When the C(O)CCHCHCHCCHCH ring adsorbed on Rh(100) is calculated with optB88-vdW//rev-vdW-DF2 (remark: the same calculation in rev-vdW-DF2 missed its lab check), the reaction energy to form it from the gases H2O, CH4 and H2 is 8.23 eV.
When an O atom (neighbours Ga at 1.84 Å (which has 4 O), Ga at 1.97 Å (5 O), In at 2.09 Å (6 O)) in In-Ga-Zn oxide (amorphous, 2:3:1 metal atomic ratio) (melt-quench model no. 8, without defects, 1 eV smearing, energy calibration from the experimental ZnO peak position) is calculated with LAK with a full core hole on r2SCAN geometries (remark: not checked against measurements; a learned potential made the glass), the O K-edge XAS peak cross-section (1st of 2 peaks) is 1.29 Mb and the oxygen K-edge photoabsorption cross section at peak 2 of 2 is 0.95 Mb.
We ran DD-PBE0 on HSE06 geometries on the Si_B-v_B complex in BN in F-43m, cubic (charge 0, spin 1, about Cs symmetry, nucleus: Si with 4 N at 1.62 to 1.72 Å, part of the defect, 4.0 Å from the atom with the most spin) (remark: the isotropic part lacks core polarization) and found that its ²⁹Si isotropic hyperfine coupling constant is -0.68 MHz and its ²⁹Si anisotropic hyperfine parameter b (with A∥ = a + 2b) is 0.27 MHz.
When the Al_La-H_i complex in hexagonal La2O3 in P-3m1, trigonal (charge 0, spin 1/2, about C1 symmetry, nucleus: La with 7 O at 2.41 to 2.99 Å, 3.8 Å from the atom with the most spin) is calculated with HSE06 (remark: this charge is never the stable one; the cell is far too small for this state; the isotropic part lacks core polarization), the isotropic HFCC for lanthanum-139 is 30.2 MHz and the lanthanum-139 axial hyperfine parameter b (with A∥ = a + 2b) is 9.91 MHz.
We ran GGA-PBEsol on O diffusion along the coincidence interface of Cu(111) with N-terminated wurtzite AlN(000-1) (coincidence-site match of 13:9 surface cells, θ = 13.9°, AlN strain -2.2%, -2.2%) (remark: the same calculation in r2SCAN missed its lab check; an idealized interface; some host atoms leave their sites in the lowest form; the cell's two interfaces act on each other across the thin layer) and found that its excess energy of O on an interstitial site over the most favorable O configuration there is 0.00 eV.
When the Ti_Mg-H_i complex in rocksalt MgO (charge -1, spin 1, about C3v symmetry, nucleus: O with 5 Mg at 2.05 to 2.12 Å and 1 Ti at 2.23 Å, 2.23 Å from the atom with the most spin, mean of 3 alike) is calculated with DD-PBE0 on HSE06 geometries, the isotropic part of the ¹⁷O hyperfine tensor is 0.78 MHz, the electron–nuclear dipolar coupling constant T for ¹⁷O (A∥ = A_iso + 2T) is -0.90 MHz, the ¹⁷O quadrupole coupling constant is -0.14 MHz and the integrated spin magnetization in the atom's Voronoi volume is 0.032 electrons.
When an adsorbed Hf monomer at a type-B step (triangular microfacet) on Pd(111) is calculated with transition-state theory on RPBE with PBEsol's prefactor (remark: the same calculation in r2SCAN+rVV10 missed its lab check on barriers; the adatom is metastable, as it's lower once it enters or rearranges the surface; the slab's magnetism may be an artefact; the prefactor is assumed, and may be tenfold off; only a scale, as the barrier is under 3 kT), the exchange-mediated step-descent rate per path, 25 °C is 2.9e+11 s⁻¹, the exchange-mediated step-descent rate per path, 100 °C is 4.4e+11 s⁻¹, the exchange-mediated step-descent rate per path, 250 °C is 7e+11 s⁻¹ and the exchange-mediated step-descent rate per path, 400 °C is 9.1e+11 s⁻¹.
We ran r²SCAN on Bi occupying Au lattice sites at the Σ7 (321)[-111] symmetric tilt grain boundary in fcc Au (44-site bicrystal (narrowest width 5.1 Å, GBs 12 Å apart) with one Bi per 0.32 nm² of GB, stretched normal to the GB plane at 0 K with the lateral cell vectors frozen) (remark: not checked against measurements; the boundary with Bi rearranged before its highest stress) and found that its relative change in ideal tensile strength σ_max from the clean-boundary value is -33.6 %.
We ran B3LYP-D4/C-PCM with no outer waters on the dication [Mn(C2H5NO2)(OH)(H2O)4]²⁺ in water (octahedral, quintet, ligand bound by 1 carboxyl O, protonated at amine N; ligand, in any protonation state: glycinate) and found that its maximum harmonic vibrational wavenumber is 3820 cm-1.
We ran r²SCAN on an O atom (bonded to 4 In; 3.94 Å from the defect) at an O vacancy holding two H (charge 0; as two H on metals; the missing O was bonded to 4 In; nearest metals In at 2.1 Å, In at 2.2 Å, In at 2.3 Å, In at 2.4 Å and Ga at 3.2 Å) in In-Ga-Zn oxide (amorphous, 4:1:1 metal atomic ratio) (remark: not checked against measurements; a learned potential made the glass; with the core hole its sign may differ) and found that its ΔEB(O 1s, initial state) with respect to the pristine-film O average is 0.51 eV and its initial-state O 1s core-level shift (CLS) from the same atom's binding energy in the pristine structure is 0.10 eV.
When the band of the bend of OH bonded to two Zr (the 2nd highest in wavenumber of 3 such; 4 modes per cell) at the reacting site before the step O-H* + HfCl4 → O-HfCl3* + HCl on hydroxylated monoclinic ZrO2(001) (bridging OH density 7.5 nm⁻²) (A_cell = 1.1 nm²) is calculated with r2SCAN+rVV10 (remark: such values missed their lab check in r2SCAN+rVV10), the lowest harmonic frequency in the band is 691 cm-1 and the highest harmonic normal-mode frequency within the band is 703 cm-1.
We ran r²SCAN on layered hexagonal (held flat) AlN with Ca on 8.33% of the cation sites and Zr on 8.33% of the cation sites (clamped to the wurtzite phase's (0001) plane at +2% biaxial strain, one quasi-random Al40Ca4Zr4N48 cell) (remark: not checked against measurements) and found that its relative energy with respect to the wurtzite film is 244.8 meV per formula unit.